DFT results

rutile TiO2 (P42/mnm), Ag on Ti's site, charge 0, spin 1/2, about D2h symmetry, nucleus: Ti with 6 O at 1.92 to 2.02 Å, 2.97 Å from the atom with the most spin, mean of 2 alike | r2SCAN on HSE06 geometries (remark: this charge is never the stable one) | net spin on the atom (in its Voronoi cell) 0.010 electrons
InP (indium monophosphide), C replacing P neighboring C replacing P, charge +1, spin 1/2, about Cs symmetry, nucleus: P with 4 In at 2.54 to 2.60 Å, 2.56 Å from the atom with the most spin, mean of 2 alike | PBEsol on HSE06 geometries (remark: this charge is never the stable one) | net spin on the atom (in its Voronoi cell) 0.045 electrons
monoclinic ZrO2 (P21/c), Sc on Zr's site next to a vacancy of O, charge +2, spin 1/2, on the O site with 3 Zr at a mean 2.09 Å, about C1 symmetry, nucleus: Sc with 6 O at 2.04 to 2.17 Å, part of the defect, 2.17 Å from the atom with the most spin | HSE | net spin on the atom (in its Voronoi cell) -0.010 electrons | net s spin on the atom (in its PAW sphere) -0.001 electrons | net p spin on the atom (in its PAW sphere) -0.001 electrons | net d spin on the atom (in its PAW sphere) -0.010 electrons
A-lanthanum(III) oxide, Zr replacing La neighboring a vacancy on the O sublattice, charge -2, spin 3/2, on the O site with 4 La at a mean 2.39 Å, about C3v symmetry, nucleus: La with 7 O at 2.39 to 2.79 Å, 3.87 Å from the atom with the most spin, mean of 3 alike | r2SCAN on HSE06 geometries | net spin on the atom (in its Voronoi cell) 0.032 electrons
monoclinic HfO2 (P21/c), Ca on Hf's site next to N on O's site, charge 0, spin 1/2, on the O site with 3 Hf at a mean 2.08 Å, about C1 symmetry, nucleus: Hf with 7 O at 2.07 to 2.24 Å and 1 N at 2.28 Å, 2.28 Å from the atom with the most spin | DD-PBE0 on HSE06 geometries | net spin on the atom (in its Voronoi cell) -0.009 electrons
Ge (germanium), Zn interstitial defect, at the measured lattice, charge +1, spin 1/2, about Td symmetry, nucleus: Ge with 4 Ge at 2.45 Å, 7.36 Å from the atom with the most spin, mean of 4 alike | r2SCAN on HSE06 geometries (remark: probably depends on the cell's size) | net spin on the atom (in its Voronoi cell) 0.001 electrons
AlN (aluminium nitride), Hf replacing Al neighboring Zn replacing Al, charge +1, spin 1/2, about Cs symmetry, nucleus: Hf with 5 N at 2.02 to 2.94 Å, part of the defect, 4.98 Å from the atom with the most spin | DD-PBE0 on HSE06 geometries | net spin on the atom (in its Voronoi cell) 0.003 electrons
HfZrO4 (Pc), Ta on Hf's site next to Y on Zr's site, polar orthorhombic phase, Hf and Zr in alternate (001) planes, charge +1, spin 1/2, about C1 symmetry, nucleus: Hf with 7 O at 2.09 to 2.26 Å, 2.11 Å from the atom with the most spin | DD-PBE0 on HSE06 geometries (remark: a lower, rearranged state exists) | net spin on the atom (in its Voronoi cell) -0.010 electrons
GaP (gallium monophosphide), Zr replacing Ga, charge -1, spin 1, about Td symmetry, nucleus: Zr with 4 P at 2.51 to 2.52 Å, part of the defect and with the most spin | HSE | net spin on the atom (in its Voronoi cell) 1.140 electrons | net s spin on the atom (in its PAW sphere) 0.063 electrons | net p spin on the atom (in its PAW sphere) -0.004 electrons | net d spin on the atom (in its PAW sphere) 0.653 electrons
GaN (gallium mononitride), Rh interstitial defect, charge 0, spin 1/2, about C1 symmetry, nucleus: Rh with 3 N at 1.92 to 2.29 Å and 5 Ga at 2.21 to 2.62 Å, part of the defect and with the most spin | PBEsol on HSE06 geometries | net spin on the atom (in its Voronoi cell) 0.506 electrons
zinc-blende Si0.5Ge0.5, Ga replacing Si neighboring Ga replacing Si, an ordered alloy, charge -1, spin 1/2, about C2v symmetry, nucleus: Si with 4 Ge at 2.40 Å, 6.05 Å from the atom with the most spin, mean of 2 alike | PBEsol on HSE06 geometries (remark: the cell is far too small for this state) | net spin on the atom (in its Voronoi cell) 0.019 electrons
3C-carborundum (F-43m), Au replacing Si, 3C polytype, charge +1, spin 1, about C1 symmetry, nucleus: Au with 4 C at 2.10 to 2.12 Å, part of the defect, 2.12 Å from the atom with the most spin | DD-PBE0 on HSE06 geometries (remark: the ground state is unsure) | net spin on the atom (in its Voronoi cell) 0.365 electrons